Simulation summary

| compound | system | functional | remark | isotropic component of the ¹⁷⁷Hf hyperfine tensor [MHz] | ¹⁷⁷Hf anisotropic hyperfine parameter b (A∥ = a + 2b) [MHz] |
|---|---|---|---|---|---|
| ferroelectric orthorhombic hafnium oxide | (F_{O}–Sr_{Hf}) defect complex, charge 0, spin 1/2, on the O site with 3 Hf at a mean 2.10 Å, about C1 symmetry, nucleus: Hf with 7 O at 2.02 to 2.27 Å, 2.08 Å from the atom with the most spin | PBEsol on HSE06 geometries | this charge is never the stable one; the electron may be partly the host's own; the isotropic part lacks core polarization | -18.5 | -0.71 |